compound	space group	system	functional	remark	result
yttrium nickel borocarbide	I4/mmm	-	TASK	-	density of states within about 0.2 eV of the Fermi level 0.463 states/eV per atom
HfVSe4	P2/m	-	r²SCAN+D3(BJ)	-	density of states within about 0.2 eV of the Fermi level 0.335 states/eV per atom; spin polarisation near the Fermi level 61.22 %; largest spin moment on one atom 1.468 μB
WHf3N4	Cmmm	-	PBEsol	-	density of states within about 0.2 eV of the Fermi level 0.308 states/eV per atom; shear modulus (Hill average) 167.7 GPa; Young's modulus (Hill average) 425.5 GPa; Poisson's ratio (Hill average) 0.268; longitudinal speed of sound in a polycrystal 6.019 km/s; transverse speed of sound in a polycrystal 3.386 km/s
ZrSc2Al	P4/mmm	-	SOGGA	-	density of states within about 0.2 eV of the Fermi level 0.910 states/eV per atom; mean Fermi velocity 2.875 10⁵ m/s
Ga3InBa2	Cm	-	r2SCAN	-	density of states within about 0.2 eV of the Fermi level 0.148 states/eV per atom
Al5CuCo2	Pm	-	SCAN	-	density of states within about 0.2 eV of the Fermi level 0.315 states/eV per atom
Cr2Ir	Cmcm	+3.38% shear strain between [100] and [010]	HSE06	-	density of states within about 0.2 eV of the Fermi level 0.534 states/eV per atom; energy relative to the unstrained cell 6.013 meV/atom; shear stress 4.561 GPa
VTi3C2Si2	P3m1	-	MS1	-	density of states within about 0.2 eV of the Fermi level 0.543 states/eV per atom
TiNb2TaC4	Pmmm	-	LDA	-	density of states within about 0.2 eV of the Fermi level 0.353 states/eV per atom
MnIrTe4	P2/m	-	HSE06	-	density of states within about 0.2 eV of the Fermi level 0.360 states/eV per atom; spin polarisation near the Fermi level 5.22 %; largest spin moment on one atom 4.039 μB
Y3Te2Se	P-3m1	-	AM05	-	density of states within about 0.2 eV of the Fermi level 0.608 states/eV per atom
PdCo2Pt	P4mm	on the lattice of FeCo2Pd	AM05	-	density of states within about 0.2 eV of the Fermi level 0.966 states/eV per atom; mean Fermi velocity 3.792 10⁵ m/s; spin polarisation near the Fermi level -39.88 %; largest spin moment on one atom 1.736 μB
Pd2Cu3In3	P-62m	-	HSE06	-	density of states within about 0.2 eV of the Fermi level 0.153 states/eV per atom; shear modulus (Hill average) 38.51 GPa; Young's modulus (Hill average) 103.1 GPa; elastic constant C11 144.5 GPa; elastic constant C12 87.85 GPa; elastic constant C13 90.85 GPa
Cu2NbTiSi4	P4mm	-	HSE06	-	density of states within about 0.2 eV of the Fermi level 0.156 states/eV per atom
V2Ti	I4/mmm	-	PBEsol	-	density of states within about 0.2 eV of the Fermi level 1.525 states/eV per atom; mean Fermi velocity 2.773 10⁵ m/s; shear modulus (Hill average) 38.89 GPa; Young's modulus (Hill average) 107.8 GPa; elastic constant C11 255.3 GPa; elastic constant C12 104.8 GPa
MoIr2Al	P4/mmm	-	PBEsol	-	density of states within about 0.2 eV of the Fermi level 0.302 states/eV per atom; mean Fermi velocity 6.956 10⁵ m/s; shear modulus (Hill average) 169.2 GPa; Young's modulus (Hill average) 425.1 GPa; elastic constant C11 560.4 GPa; elastic constant C12 120.9 GPa
Li2Sr2SiGe	P4mm	-	r2SCAN	-	density of states within about 0.2 eV of the Fermi level 0.605 states/eV per atom
GaZnScMg	Pmmm	-	r2SCAN	-	density of states within about 0.2 eV of the Fermi level 0.337 states/eV per atom; mean Fermi velocity 7.157 10⁵ m/s
ZnRhHf4	P4/mmm	+1% biaxial strain in the (001) plane	r²SCAN+SOC	-	density of states within about 0.2 eV of the Fermi level 0.558 states/eV per atom; energy relative to the unstrained cell 2.234 meV/atom; mean in-plane stress, positive in tension 1.931 GPa
Ni4ZnSb	C2/m	-	LDA	-	density of states within about 0.2 eV of the Fermi level 0.659 states/eV per atom
AuPdBa2P2	P-6m2	at 6 GPa	PBEsol	doubtful: the average over energy may be far from the value at the Fermi level itself, and can even change the other way	density of states within about 0.2 eV of the Fermi level 0.233 states/eV per atom
Sc3LaS4	Pm-3m	-0.75% biaxial strain in the (001) plane	r2SCAN	-	density of states within about 0.2 eV of the Fermi level 0.562 states/eV per atom; energy relative to the unstrained cell 1.745 meV/atom; mean in-plane stress, positive in tension -1.920 GPa
W4VTa3	Cmmm	-	HSE06	-	density of states within about 0.2 eV of the Fermi level 0.643 states/eV per atom
PdPtSe4	C2/m	+1.5% biaxial strain in the (100) plane	r²SCAN+D3(BJ)	-	density of states within about 0.2 eV of the Fermi level 0.312 states/eV per atom; energy relative to the unstrained cell 4.744 meV/atom; mean in-plane stress, positive in tension 2.501 GPa